When Ag2CdSiS3Te [Cm] is calculated with M06, the theoretical E_g is 2.03 eV.